Simulation summary

With r²SCAN+rVV10, we obtain for Si-doped t-HfO2 (P42/nmc, 6.25% Si on cation sites) (-3% biaxial strain relative to the polar phase's (001) plane, lowest-energy orientation for this phase, one Hf30Si2O64 SQS cell) (remark: not checked against measurements; the tetragonal cell is distorted, and is tetragonal only on average) a shortest edge of the pseudocubic cell of 4.838 Å, a middle edge of the pseudocubic cell of 5.112 Å and a longest edge of the pseudocubic cell of 5.264 Å. Calculations on tetragonal (P42/nmc) ZrO2 with La on 3.12% of the cation sites and Cl on 1.56% of the anion sites (stress-free, one quasi-random Zr31LaO63Cl cell) with HSE06 (remark: not checked against measurements; the tetragonal cell is distorted, and is tetragonal only on average) yield a shortest edge of the pseudocubic cell of 5.137 Å, a middle edge of the pseudocubic cell of 5.154 Å and a longest edge of the pseudocubic cell of 5.322 Å. Calculations on the tetragonal P42/nmc phase of HfO2 with 12.5% of its cations replaced by Si atoms clustered on adjacent sites (variable-cell relaxation to zero stress, Hf28Si4O64 supercell) with LDA (remark: not checked against measurements; the tetragonal cell is distorted, and is tetragonal only on average) yield a shortest edge of the pseudocubic cell of 4.968 Å, a middle edge of the pseudocubic cell of 4.999 Å and a longest edge of the pseudocubic cell of 5.092 Å. With r²SCAN, we obtain for Hf0.5Zr0.5O2 (Pca2₁) doped with Ce at 6.25% of the cation sublattice (-1% biaxial strain relative to the polar phase's (001) plane, lowest-energy orientation for this phase, one Hf15Zr15Ce2O64 SQS cell) (remark: not checked against measurements) a shortest edge of the pseudocubic cell of 5.028 Å, a middle edge of the pseudocubic cell of 5.140 Å and a longest edge of the pseudocubic cell of 5.233 Å. Calculations on monoclinic (P21/c) Hf0.5Zr0.5O2 with Gd on 12.5% of the cation sites and compensating vacancies on 3.12% of the O sites (stress-free, one quasi-random Hf14Zr14Gd4O62 cell) with LDA (remark: not checked against measurements) yield a shortest edge of the pseudocubic cell of 5.121 Å, a middle edge of the pseudocubic cell of 5.184 Å and a longest edge of the pseudocubic cell of 5.262 Å. With GGA-PBEsol, we obtain for antipolar o-HfO2 (Pbca) with 12.5% of cation sites occupied by Gd and 12.5% by Nb (zero pressure, one Hf24Gd4Nb4O64 SQS) (remark: not checked against measurements) a shortest edge of the pseudocubic cell of 5.021 Å, a middle edge of the pseudocubic cell of 5.079 Å and a longest edge of the pseudocubic cell of 5.239 Å. Calculations on tetragonal (P42/nmc) HfO2 with Al on 6.25% of the cation sites and compensating vacancies on 1.56% of the O sites (clamped to the polar phase's (111) plane at +3% biaxial strain, in its own lowest orientation, one quasi-random Hf30Al2O63 cell) with LDA (remark: not checked against measurements; the tetragonal cell is distorted, and is tetragonal only on average) yield a shortest edge of the pseudocubic cell of 5.028 Å, a middle edge of the pseudocubic cell of 5.038 Å and a longest edge of the pseudocubic cell of 5.164 Å. Calculations on Pca2₁ ZrO2 with 6.25% Al on cation sites, compensated by vacancies on 1.56% of O sites (-1% biaxial strain relative to the polar phase's (111) plane, lowest-energy orientation for this phase, one Zr30Al2O63 SQS cell) with r²SCAN (remark: not checked against measurements; the best-oriented polar phase is strongly distorted) yield a shortest edge of the pseudocubic cell of 5.045 Å, a middle edge of the pseudocubic cell of 5.063 Å and a longest edge of the pseudocubic cell of 5.265 Å. Calculations on O-deficient, Ga-doped monoclinic ZrO2 (P21/c), 6.25% of cation sites holding Ga and 1.56% of O sites empty for charge neutrality (+2% biaxial strain relative to the polar phase's (111) plane, lowest-energy orientation for this phase, one Zr30Ga2O63 SQS cell) with r²SCAN (remark: not checked against measurements) yield a shortest edge of the pseudocubic cell of 4.985 Å, a middle edge of the pseudocubic cell of 5.159 Å and a longest edge of the pseudocubic cell of 5.315 Å. Calculations on monoclinic (P21/c) Hf0.5Zr0.5O2 with Y on 12.5% of the cation sites and Ta on 12.5% of the cation sites (stress-free, one quasi-random Hf12Zr12Y4Ta4O64 cell) with r²SCAN (remark: not checked against measurements) yield a shortest edge of the pseudocubic cell of 5.147 Å, a middle edge of the pseudocubic cell of 5.222 Å and a longest edge of the pseudocubic cell of 5.323 Å. Calculations on the antipolar Pbca polymorph of ZrO2 co-substituted with aluminum (6.25% of metal sites) and germanium (3.12% of metal sites) and compensated by oxygen vacancies (1.56% of oxygen sites) (zero pressure, one Zr29Al2GeO63 SQS) with r²SCAN (remark: not checked against measurements) yield a shortest edge of the pseudocubic cell of 5.029 Å, a middle edge of the pseudocubic cell of 5.063 Å and a longest edge of the pseudocubic cell of 5.230 Å. With LDA, we obtain for Hf0.5Zr0.5O2 in the tetragonal P42/nmc structure with Al replacing 6.25% of the cations, charge-balanced by vacancies on 1.56% of the O sites (-3% biaxial strain relative to the polar phase's (001) plane, lowest-energy orientation for this phase, one Hf15Zr15Al2O63 SQS cell) (remark: not checked against measurements; the tetragonal cell is distorted, and is tetragonal only on average) a shortest edge of the pseudocubic cell of 4.828 Å, a middle edge of the pseudocubic cell of 5.023 Å and a longest edge of the pseudocubic cell of 5.156 Å.